{"compound": "RbBe2BO3F2", "space_group": "R32", "method": "DFT-r2SCAN", "remark": "without LO-TO splitting", "highest-frequency Γ mode without LO–TO splitting [1/cm]": 1306}
{"compound": "HfZrSiO6", "space_group": "P3m1", "method": "SevenNet-0 (machine-learned potential)", "remark": "without LO-TO splitting", "highest-frequency Γ mode without LO–TO splitting [1/cm]": 740}